{"formula": "YOF", "sg": "P21/c", "xc": "r²SCAN", "mean distance from the Y site to its 7 nearest neighbours [Å]": 2.295}
{"formula": "monoclinic YScSe2O6F2", "sg": "No. 6", "xc": "r²SCAN", "mean distance from the Y site to its 7 nearest neighbours [Å]": 2.251}
{"formula": "monoclinic yttrium oxide (YO2)", "sg": "No. 12", "xc": "r²SCAN", "mean distance from the Y site to its 7 nearest neighbours [Å]": 2.330}